| Compound | Symmetry | Method | Result |
|---|---|---|---|
| orthorhombic HgCd2S2Se | Imm2, orthorhombic | GGA-PBEsol | shear modulus (VRH average) 16.27 GPa; polycrystalline Young's modulus (Hill) 44.64 GPa |
| tetragonal Pb5STe4 | I4/mmm, tetragonal | SCAN | calculated band gap 0.62 eV |